DFT results

fluorinated β-Ga2O3(010), with 11.6 F per nm², ligand transfer F* + AlCl3 → Cl* + AlFCl2, which hands Cl to a top Ga atom (originally bonded to 3 F and 2 O), 1.37 nm² cell by ωB97M-V//r²SCAN+rVV10 (remark: r2SCAN+rVV10 missed its lab check on barriers; a higher saddle may lie on the way; a more strongly bound state lies off this path; the surface is metastable, as it has a lower form) → effective barrier including desorption, defined as the largest rise from any state to a later state 1.97 eV
inward B diffusion at the tetragonal MoSi₂(110) surface with Mo/Si termination, 1.9 B atoms/nm², from the lowest-energy site within 2.15 Å below the surface to the lowest-energy site at a depth of 2.15–4.3 Å by rev-vdW-DF2 (remark: not checked against measurements; metastable, as a structure with a displaced host atom lies lower; the saddle leads to a state with a displaced host atom) → overall activation barrier Ea (not ZPE-corrected) 1.86 eV, change in the energy barrier on including zero-point energy -0.03 eV, pre-exponential factor at 300 °C 8.3e+12 s⁻¹
outward diffusion of B at the stepped Ir(211) surface, 1.4 B atoms/nm², from its most stable site up to 2.15 Å deep to that on the surface by rev-vdW-DF2 (remark: not checked against measurements; the saddle leads to a state with a displaced host atom) → overall activation barrier Ea (not ZPE-corrected) 0.63 eV, change in the energy barrier on including zero-point energy -0.03 eV, pre-exponential factor at 300 °C 8.1e+12 s⁻¹
near-surface diffusion of O deeper into Si/Ti-terminated Ti₅Si₃(0001), adsorbed oxygen at 4.2 atoms per nm² (2 per cell), only the most loosely bound atom below the surface, moving from its most favorable site at most 2.15 Å deep to the most favorable one between 2.15 and 4.3 Å deep by r²SCAN+rVV10 on rescaled rev-vdW-DF2 geometries (remark: not checked against measurements; the slab may have a lower magnetic state) → overall activation barrier Ea (not ZPE-corrected) 2.29 eV
hydroxylated α-Al2O3(0001), with 15.3 bridging OH per nm², reaction O-H* + SiH2Cl2 → O-SiH2Cl* + HCl (first ligand exchange), 1.37 nm² cell by RPBE//r²SCAN+rVV10 (remark: r2SCAN+rVV10 missed its lab check on barriers; the path ends above the lowest product, and the step's own rise may be far lower) → energetic span of the reaction path, desorption included (largest rise from any state to a later one) 1.04 eV
(101) face of α-cristobalite (SiO₂) bearing 4.9 single silanols (≡Si–OH) per square nanometre, reaction O-SiH2(NEt2)* + OH → O-SiH2(NEtCHMe)* + H2O (hydrogen abstraction by a radical; following O-H* + SiH2(NEt2)2 → O-SiH2(NEt2)* + HNEt2; the grafted Si is bonded to one O of the surface), simulation box cross-sectional area: 1.63 nm2 by rev-vdW-DF2//r²SCAN+rVV10 (remark: not checked against measurements; no saddle was found) → overall barrier for reaction and desorption, taken as the largest uphill energy difference from any earlier to any later state 0.24 eV
B out-diffusion at the Mo(111) surface, B coverage 1.9 nm⁻², lowest-energy subsurface site (depth ≤ 2.15 Å) → lowest-energy adsorption site by rev-vdW-DF2 (remark: not checked against measurements; a host atom moved far off its site; a whole plane shifted sideways, so it may depend on the slab's size) → overall activation barrier Ea (not ZPE-corrected) 1.50 eV, change in the energy barrier on including zero-point energy 0.01 eV, pre-exponential factor at 300 °C 3e+12 s⁻¹
inward oxygen diffusion at IrSi(011) (Si-terminated), axis convention b < a < c, the least-bound O of an adlayer with θ(O) = 10.2 nm⁻² (8 per cell), other O atoms remaining on the surface, hop from the preferred adsorption site to the preferred site 0–2.15 Å deep by BEEF-vdW on rescaled rev-vdW-DF2 geometries (remark: not checked against measurements; the layer reconstructs the surface, and other reconstructions may be lower; a whole plane shifted sideways, so it may depend on the slab's size; the highest saddle may be that of a move along the surface; the saddle leads to a state with a displaced host atom) → overall activation barrier Ea (not ZPE-corrected) 2.68 eV
a-HfO₂ (6.7 OH/nm²), reaction O-H* + HfCp(NMe2)3 → O-Hf(C5H5)(NMe2)2* + HNMe2 (first ligand exchange), simulation box cross-sectional area: 1.19 nm2 by HSE06-D3(BJ)//r²SCAN+rVV10 (remark: r2SCAN+rVV10 missed its lab check on barriers; no saddle was found; one patch of a glass that a learned potential made; the barrier from the intact adsorbed state is unknown) → overall barrier for reaction and desorption, taken as the largest uphill energy difference from any earlier to any later state 0.46 eV
outward diffusion of F at the Si/Ti-terminated C54-TiSi2(131) surface, axes a < b < c, the most weakly bound atom of an adsorbed layer of 5.4 F atoms/nm² (4 per cell), with the others left on the surface, from its most stable site 2.15 to 4.3 Å deep to that up to 2.15 Å deep by BEEF-vdW on rescaled rev-vdW-DF2 geometries (remark: not checked against measurements; metastable, as a structure with a displaced host atom lies lower; the saddle leads to a state with a displaced host atom) → overall activation barrier Ea (not ZPE-corrected) 1.25 eV
F out-diffusion at Al-terminated Al₃Ti(110), F coverage 5.7 atoms/nm² (4 per cell), most weakly bound atom moving from its most stable subsurface site (depth ≤ 2.15 Å) to its most stable surface site, the rest staying adsorbed by BEEF-vdW on rescaled rev-vdW-DF2 geometries (remark: not checked against measurements; a lower route may have been missed) → overall activation barrier Ea (not ZPE-corrected) 1.17 eV
inward fluorine diffusion at ScSi(010) (Sc-terminated), cell axes with c < a < b, adsorbed F at 10.3 nm⁻² (6/cell), least-bound atom only, rest left on the surface, inward from its best surface site to its best site in the top 2.15 Å by BEEF-vdW on rescaled rev-vdW-DF2 geometries (remark: not checked against measurements; the saddle leads to a state with another adatom moved) → overall activation barrier Ea (not ZPE-corrected) 1.03 eV